Calculated properties

r²SCAN + spin-orbit coupling gives L21 Ni2TiGa (structure optimized with r2SCAN) (remark: the lattice has imaginary phonons at 295 K in one or more functionals) a ⟨vF⟩ of 3.17 ×10⁵ m/s.